According to r2SCAN, a neutral platinum antisite on the phosphorus site (4-fold site) in Pt7MgCa2P3 (space group #119) (26-atom cell, from the pure elements) has a defect formation enthalpy ΔHf of 2.9 eV.

At the PBEsol level, a neutral Zn-on-Pd antisite in YPdZnGe2 (space group I-4m2) (25-atom cell, from the pure elements) shows a defect formation enthalpy ΔHf of 1.6 eV.